SrLaAgTe3 (#11) was studied in GGA-PBEsol, where its formation energy equals -1.25 eV per atom. Within HSEsol, a (110) slab of La3CuO6 (~10 Å thick, indexed on the ordered crystal's axes, outermost O replaced by S) is found to have a calculated band gap of 1.36 eV. A neutral Al monovacancy (V_Al) (site 2 of 2) in RuPt2CuAl2 (#115) (24-atom supercell, referenced to the pure elements) was studied in GGA-PBEsol, where its formation energy equals 3.51 eV. Within HSE06 hybrid DFT, ordered Si0.5Sn0.5 (#95) is found to have a calculated band gap of 0.52 eV.